ZnLiSO<sub>4</sub>F (space group C2/c)
functional: BEEF-vdW
enthalpy of formation: -1.84 eV per atom

Al<sub>2</sub>VZr (space group I4/mmm)
functional: r2SCAN
enthalpy of formation: -0.32 eV per atom